Formula, Space group, System, Theory, Remark, Result
monoclinic hafnium(IV) oxide, P2₁/c, "silicon–silicon complex (Si_Hf–Si_Hf), total magnetization (μB): 0 for q = -2, 1 for q = -3, metastable minimum for q = -2", DD-r²SCAN, one charge is never the lowest (negative U); the pair isn't bound at some charges, "offset ΔQ of the potential energy curve minima for charge states -2 and -3 8.17 amu^½ Å; max. atomic displacement, -2/-3 1.13 Å"
α-aluminum(III) oxide, -, "platinum dopant on an aluminum site, M_tot = 1 μ_B at q = -2, M_tot = 0 μ_B at q = -3", r2SCAN, one charge is never the lowest (negative U), "offset ΔQ of the potential energy curve minima for charge states -2 and -3 4.27 amu^½ Å; max. atomic displacement, -2/-3 0.27 Å"
4H-SiC, P63mc, "S on C's site next to a vacancy of C, on the hexagonal site of C and the quasi-cubic site of C, net spin 1 μB at charge +3 and 0 μB at charge +2", HISS, the pair isn't bound at some charges, "offset ΔQ of the potential energy curve minima for charge states +3 and +2 1.62 amu^½ Å; max. atomic displacement, +3/+2 0.16 Å"
elemental silicon-I, -, "chlorine–arsenic complex (Clᵢ–As_Si), M_tot = 0 μ_B at q = +2, M_tot = 1 μ_B at q = +1", HISS, one charge is never the lowest (negative U); the pair isn't bound at some charges, "offset ΔQ of the potential energy curve minima for charge states +2 and +1 2.08 amu^½ Å; max. atomic displacement, +2/+1 0.29 Å"
wurtzite gallium mononitride, P6₃mc, "vacancy–aluminum complex (V_Ga–Al_Ga), total magnetization (μB): 2 for q = +1, 3 for q = 0, metastable minimum for q = +1", HSE06, may be a broken-symmetry spin state; the spin is unsure, "offset ΔQ of the potential energy curve minima for charge states +1 and 0 1.49 amu^½ Å; max. atomic displacement, +1/0 0.14 Å"